crystal & space group & case & functional & remark & E$_{vac}$ − E$_{VBM}$ [eV] \\
\hline
HfTiO$_{4}$ (hafnium titanate) & I$\bar{4}$m2 & (100) surface plane, 7.8 Å thick film & DFT (PBE) & - & 6.8 \\
rutile germania & - & (100) surface plane, 13.3 Å thick film & DFT (PBEsol) & - & 8.3 \\
chalcopyrite CdGeP2 & I-42d & (110) surface, 8.1 Å film & revPBE & - & 5.1 \\
HfZrO4 & Cmmm & (010) surface, 6.9 Å film & DFT (PBE) & - & 7.4 \\
Sb$_{4}$Se$_{3}$Te$_{3}$ & - & nanosheet & DFT (r2SCAN) & doubtful & 5.1 \\
scheelite-type silver perrhenate & - & (001) surface plane, 8.5 Å thick film & BLYP & - & 7.0 \\
cotunnite-type CaH2 & Pnma & (010) surface, 5.3 Å film & DFT (PBEsol) & - & 4.3 \\
Mo$_{3}$S$_{4}$Te$_{2}$ & - & neutral sulfur vacancy (site 1 of 4) in a sheet, 27-site supercell & DFT (PBEsol) & doubtful & 4.9 \\